DFT results

[RPBE] interfacial diffusion of Mo at the Ru(0001)/TiN(111) coincidence interface with N-terminated TiN, matched at 16:13 surface cells, rotated by 13.9°, TiN strained by 0.3% and 0.3% (remark: the same calculation in r2SCAN missed its lab check; an idealized interface): activation energy for migration of the Mo–vacancy pair on Ru sites along [2-1-10] = 2.40 eV, activation energy for migration of the Mo–vacancy pair on Ru sites along [01-10] = 2.40 eV